DFT results

Task: estimate the PBEsol on rescaled r2SCAN geometries result for the Heᵢ defect in RuSi (ruthenium monosilicide) [Pm3̄m] (helium pressure of 1 bar, provided no compound is formed) (remark: not checked against measurements).
Answer: log10 of the helium solubility (atoms per host atom) at 100 °C -86.7, log10 of the helium solubility (atoms per host atom) at 400 °C -50.7 and log10 of the helium solubility (atoms per host atom) at 800 °C -34.0